Calculated properties

Pb₄Cd₂Se₅Te (P3̄m1, trigonal) / DFT-r2SCAN / C13: 40.77 GPa / C33: 81.74 GPa / C44: 31.41 GPa / ν (Hill average): 0.300 / isotropic aggregate VP: 3.365 km/s / S-wave velocity of the polycrystalline material: 1.799 km/s
CdPtPd₂ (P4/mmm, tetragonal) / DFT-r2SCAN / C13: 160.9 GPa / C33: 198.7 GPa / C44: 75.07 GPa / ν (Hill average): 0.384 / isotropic aggregate VP: 4.104 km/s / S-wave velocity of the polycrystalline material: 1.781 km/s